Simulation summary

crystal & symmetry & theory & shear modulus [GPa] & Young's modulus [GPa] \\
\hline
FePt8 & I4/mmm & DFT (r2SCAN) & 87 & 235 \\
ZrFe$_3$Ge$_2$ & Pmmn, #59 & DFT (r2SCAN) & 49 & 130 \\
Ba$_4$Mn$_3$TiO$_{12}$ & R$\bar{3}$m, #166 & DFT (r2SCAN) & 77 & 194 \\
NdCoAl$_4$ & Pmma, #51 & DFT (r2SCAN) & 71 & 172 \\